crystal; symmetry; case; method; result
AgLi3; Pmmn, #59; -; r²SCAN, from the Fermi surface; average plasma frequency 5.91 eV
Mn3Fe4V6O24; P-1; -; r²SCAN+U+rVV10 with the gap of HSE06, with independent particles; "k_film(365 nm) 0.25; n (film, λ = 365 nm) 2.60"
Ru2Ba3O9; R-3c, #167; -; DFT-HSE06; computed band gap Eg 1.0 eV
Mo3As2O12; P2_1/c, #14; -; DFT-HSE06; "high-frequency dielectric constant ε∞ 3.40; lowest optical phonon frequency at Γ 29 cm⁻¹; highest phonon frequency at Γ with the non-analytical term correction 1059 cm⁻¹"
Sn2Hg2Sb3As; C2, #5; -; r²SCAN+rVV10; "rigidity modulus 20 GPa; Young modulus 54 GPa"
Zr5Sn3O; P63/mcm; no spin; DFT-r2SCAN; computed band gap Eg 0.0 eV
BaY2Te4; Pnma; -; DFT-HSE06; computed band gap Eg 1.4 eV
luzonite-type In0.75Ga0.25As; P-43m, #215; (100)-oriented surface; r²SCAN+rVV10; γ_surf 0.9 J/m^2
Sb4Cl13F7; P1; -; r²SCAN+D4; cell volume per atom 26 Å^3/atom
ScGe; Cmcm, #63; -; phonons alone in r²SCAN, at 300 K; "conduction-electron mean free path at 300 K calculated with r2SCAN plus any correction for spin-orbit interaction 8.3 nm; phonon-limited electrical resistivity at 300 K 21.77 micro-ohm cm"
TiHf2N; Immm, #71; -; r²SCAN, from the Fermi surface; average plasma frequency 3.62 eV
Al5Co; I4/mcm, #140; -; isotropic Eliashberg theory in r²SCAN; superconducting Tc within the isotropic approximation to Eliashberg theory 0.0 K
Sn2Te3; R-3m; -; the Boltzmann equation for a metal (on r²SCAN's electron-phonon coupling, with PBEsol's spin-orbit correction); "conduction-electron mean free path at 300 K calculated with r2SCAN plus any correction for spin-orbit interaction 3.6 nm; phonon-limited electrical resistivity at 300 K 84.84 micro-ohm cm; r2SCAN resistivity of a square wire of width 8 nm at 300 K, including any spin-orbit correction 99.6 micro-ohm cm; Drude relaxation time at 300 K (r2SCAN, with any spin-orbit correction) 5.1 fs; ratio of worst-direction to best-direction resistivity in r2SCAN, after any SOC correction 1.63; phonon-limited resistivity at 300 K along the most conductive direction (r2SCAN, with any spin-orbit correction) 73.87 micro-ohm cm"
PbAu10Ba; Pmmm, #47; -; r²SCAN, with independent particles; "k_film(365 nm) 2.22; n (film, λ = 365 nm) 1.93"
Ba4SiBr4; C2/m, #12; -; DFT-HSE06; net spin moment 0.0 μB per atom
B2 AgLa; -; (221)-oriented surface; DFT-r2SCAN; γ_surf 0.9 J/m^2
gray Se; -; -; r²SCAN+rVV10; "Fröhlich αe 0.12; electron Fröhlich polaron binding energy E_pol 2.1 meV; mp* (large electron polaron) 0.218 m0; Fröhlich αh 0.22; Fröhlich polaron binding energy for holes 3.87 meV; m_pol* (large hole polaron) 0.430 m0"
half-Heusler ErNiBi; F-43m; -; r²SCAN+rVV10; "rigidity modulus 60 GPa; Young modulus 149 GPa"
β-VAgO3; Cm, #8; -; DFT-HSE06; enthalpy of formation -1.7 eV/atom
Sr2Pd5Sb3; Ibam; -; DFT-r2SCAN; computed band gap Eg 0.0 eV
SnSrGeO5; P-1, #2; -; DFT-HSE06; computed band gap Eg 4.4 eV
ordered Hf0.5Zr1.5C; P-3m1, #164; -; DFT-r2SCAN; cell volume per atom 17 Å^3/atom
BeCdS2; Pna2_1, #33; -; strained cells' levels (r²SCAN, without spin-orbit coupling); deformation potential constant for holes 1.6 eV
Zn8Mn; I4/mmm, #139; -; r²SCAN, from the optical spectrum; plasma frequency of the Drude term 4.05 eV
spinel In2CdO4; -; -; DFT-r2SCAN; computed lowest direct bandgap 1.64 eV
V2SrO5; Pmmn, #59; -; DFT-HSE06; "computed lowest direct bandgap 3.33 eV; computed band gap in the presence of spin-orbit coupling 3.27 eV"
InTiHfN; P-3m1, #164; -; DFT-r2SCAN; "rigidity modulus 101 GPa; Young modulus 247 GPa"
CdCu2SiTe2Se2; C2, #5; -; Boltzmann equation in r²SCAN+rVV10; "coherence fraction κC/(κP + κC) at 300 K in vdW-corrected r2SCAN 2.44 %; ratio of largest to smallest principal lattice thermal conductivity at 300 K from the phonon Boltzmann equation at the r²SCAN level 1.28; smallest eigenvalue of the κL tensor at 300 K (r2SCAN-BTE) 2.95 W/(m K); r2SCAN+vdW average phonon linewidth-to-frequency ratio at 300 K 2.5 %; directionally averaged lattice thermal conductivity κL at 300 K from the r2SCAN phonon BTE 3.49 W/(m K)"
Sn2FeMgO6; P1, #1; -; r²SCAN+U; cell volume per atom 12 Å^3/atom
RhCaAs2; Pnma, #62; (210)-oriented surface; r²SCAN+rVV10; E_vac − EF 4.5 eV
rock-salt YAs; Fm-3m; -; revTPSS; net spin moment 0.0 μB per atom
Pd12Mn3Ta; I4/mmm, #139; -; DFT-r2SCAN; bulk modulus K 170 GPa